Computed values

[r²SCAN+rVV10 with HSE06 band edges] HfAgKTe₂Se (P2₁/m, #11) (remark: only lower bounds): p-type Fermi-level pinning energy relative to the valence band maximum = -0.97 eV, n-type Fermi-level limit below the conduction band edge = -0.08 eV
[r²SCAN+rVV10 with HSE06 band edges] rhombohedral MoS₂: p-type Fermi-level pinning energy relative to the valence band maximum = -1.49 eV, n-type Fermi-level limit below the conduction band edge = -0.86 eV